Ga-Zn-O in the amorphous phase (Ga:Zn at. ratio 5:1), O atom (bonded to 3 Ga; 3.01 Å from the defect) at an O vacancy holding two H (charge +2; as one H on metal and a hydroxyl; the missing O was bonded to 2 Ga and 1 Zn; nearest metals Ga at 1.8 Å, Ga at 2.1 Å, Zn at 2.5 Å, Ga at 2.9 Å and Ga at 3.1 Å) / HSE06 on r²SCAN geometries (remark: such values missed their lab check; a learned potential made the glass) / oxygen-17 quadrupolar coupling C_Q: 6.22 MHz
amorphous Ga-Zn oxide (Ga:Zn = 1:1), O atom (neighbours Ga at 1.86 Å (which has 4 O), Ga at 1.88 Å (4 O), Zn at 2.04 Å (4 O); 3.5 Å from the defect) at an O vacancy (charge 0; the missing O was bonded to 2 Ga and 1 Zn; nearest metals Ga at 1.2 Å, Ga at 1.7 Å, Zn at 2.7 Å, Ga at 3.1 Å and Zn at 3.3 Å) / r2SCAN (remark: such values missed their lab check; a learned potential made the glass) / oxygen-17 quadrupolar coupling C_Q: 4.06 MHz / quadrupolar asymmetry: 0.28
In-Ga-O in the amorphous phase (In:Ga at. ratio 2:1), O atom (bonded to 2 In and 1 Ga at 1.77 to 2.11 Å), defect-free, melt-quenched sample 4 / HSE06 on r²SCAN geometries (remark: such values missed their lab check; a learned potential made the glass; the sign means little, as η is near 1) / oxygen-17 quadrupolar coupling C_Q: 5.26 MHz
a-InGaZnO (In:Ga:Zn = 2:1:3), O atom (bonded to 2 In and 2 Zn at 1.96 to 2.25 Å), defect-free, melt-quenched sample 3 / HSE06 on r²SCAN geometries (remark: such values missed their lab check; a learned potential made the glass) / oxygen-17 quadrupolar coupling C_Q: 2.93 MHz
amorphous In-Ga oxide (In:Ga = 1:1), O atom (bonded to 1 In and 2 Ga; 3.52 Å from the defect) at an O vacancy with one H 3.4 Å away (charge -1; as H on metal; the missing O was bonded to 3 In and 1 Ga; the metals nearest to the vacant site are In at 1.5 Å, In at 2.0 Å, Ga at 2.2 Å, In at 3.3 Å and Ga at 3.6 Å) / HSE06 on r²SCAN geometries (remark: such values missed their lab check; a learned potential made the glass; metals trap two of the electrons, and in HSE06 such forms are almost never as stable as charge +1) / oxygen-17 quadrupolar coupling C_Q: 4.80 MHz
a-InGaZnO (In:Ga:Zn = 5:1:6), O atom (bonded to 1 In and 2 Zn; 2.65 Å from the defect) at an O vacancy holding one H (charge -1; as H on metal; the missing O was bonded to 2 In and 1 Ga; nearest metals Ga at 1.6 Å, In at 1.7 Å, In at 2.4 Å, Zn at 3.3 Å and Zn at 3.7 Å) / LAK on r²SCAN geometries (remark: such values missed their lab check; a learned potential made the glass; it may ionize in a larger cell; metals trap two of the electrons, and in HSE06 such forms are almost never as stable as charge +1) / oxygen-17 quadrupolar coupling C_Q: 3.71 MHz
a-InGaZnO (In:Ga:Zn = 1:1:2), O atom (neighbours Zn at 1.92 Å (which has 4 O), In at 2.16 Å (5 O), Zn at 2.29 Å (5 O), In at 2.30 Å (6 O); 3.09 Å from the defect) at an O vacancy holding one H (charge +1; as H on metal; the missing O was bonded to 1 In, 1 Ga and 2 Zn; nearest metals Ga at 1.8 Å, Zn at 2.2 Å, In at 2.5 Å, Zn at 2.9 Å and Ga at 3.2 Å) / HSE06 on r²SCAN geometries (remark: such values missed their lab check; a learned potential made the glass) / oxygen-17 quadrupolar coupling C_Q: -2.47 MHz / quadrupolar asymmetry: 0.69
a-InGaZnO (In:Ga:Zn = 4:2:3), O atom (bonded to 2 In and 2 Ga; to 2 In and 1 Ga without the defect; 2.90 Å from the defect) at an O vacancy holding one H (charge -1; as H on metal; the missing O was bonded to 1 In, 1 Ga and 2 Zn; nearest metals Ga at 1.7 Å, Zn at 1.9 Å, Zn at 1.9 Å, In at 2.6 Å and Ga at 3.2 Å) / LAK on r²SCAN geometries (remark: such values missed their lab check; a learned potential made the glass; metals trap two of the electrons, and in HSE06 such forms are almost never as stable as charge +1) / oxygen-17 quadrupolar coupling C_Q: 2.55 MHz
In-Zn-O in the amorphous phase (In:Zn at. ratio 5:1), O atom (bonded to 3 In; to 4 In without the defect; 3.32 Å from the defect) at interstitial H (charge -1; as a hydroxyl; nearest metals In at 2.6 Å, In at 3.0 Å, In at 3.0 Å, In at 3.3 Å and In at 3.3 Å) / r2SCAN (remark: such values missed their lab check; a learned potential made the glass; the structure isn't a minimum in HSE06; it may ionize in a larger cell; metals trap two of the electrons, and in HSE06 such forms are almost never as stable as charge +1; includes a lasting rearrangement of the glass) / oxygen-17 quadrupolar coupling C_Q: -2.21 MHz / quadrupolar asymmetry: 0.88
amorphous In-Zn oxide (In:Zn = 1:2), O atom (bonded to 2 In and 2 Zn; 3.46 Å from the defect) at an O vacancy (charge +2; the missing O was bonded to 5 Zn; nearest metals Zn at 2.0 Å, Zn at 2.1 Å, Zn at 2.1 Å, Zn at 2.5 Å and Zn at 2.5 Å) / r2SCAN (remark: such values missed their lab check; a learned potential made the glass; includes a lasting rearrangement of the glass; the sign means little, as η is near 1) / oxygen-17 quadrupolar coupling C_Q: -1.98 MHz / quadrupolar asymmetry: 0.95
In-Ga-O in the amorphous phase (In:Ga at. ratio 1:5), O atom (bonded to 1 In and 3 Ga; 2.82 Å from the defect) at an O vacancy holding one H (charge +1; as H on metal; the missing O was bonded to 3 Ga; nearest metals Ga at 2.0 Å, Ga at 2.1 Å, Ga at 2.2 Å, In at 3.5 Å and In at 3.7 Å) / r2SCAN (remark: such values missed their lab check; a learned potential made the glass; the sign means little, as η is near 1) / oxygen-17 quadrupolar coupling C_Q: -2.62 MHz / quadrupolar asymmetry: 0.94
In-Zn-O in the amorphous phase (In:Zn at. ratio 1:5), O atom (bonded to 4 Zn; 1.80 Å from the defect) at interstitial H (charge -1; as a hydroxyl; nearest metals Zn at 2.5 Å, Zn at 2.5 Å, Zn at 2.6 Å, Zn at 2.7 Å and In at 2.9 Å) / r2SCAN (remark: such values missed their lab check; a learned potential made the glass; it may ionize in a larger cell; metals trap two of the electrons, and in HSE06 such forms are almost never as stable as charge +1; includes a lasting rearrangement of the glass) / oxygen-17 quadrupolar coupling C_Q: -2.22 MHz / quadrupolar asymmetry: 0.42